Simulation summary

At the GGA-PBEsol level, orthorhombic Ni4As3Bi [No. 25] (-1.5% uniaxial strain along [100], other dimensions held) shows a DOS within ~0.2 eV of EF of 0.616 states/eV per atom.
At the LDA level, Ga2AsCl [Pmn21] (+3.38% shear strain between [001] and [010]) shows a DOS within ~0.2 eV of EF of 0.059 states/eV per atom, a strain energy Es of 2.780 meV/atom and a tangential stress of 0.995 GPa.
At the GGA-PBE level, tetragonal SnNiIn2 [No. 123] shows a DOS within ~0.2 eV of EF of 0.498 states/eV per atom and an average Fermi velocity of 7.338 10⁵ m/s.
According to revTPSS, tetragonal SnRuBa2O6 [No. 123] has a DOS within ~0.2 eV of EF of 0.261 states/eV per atom, a spin polarization near the Fermi level of -75.26 % and a maximum local spin moment of 1.464 μB.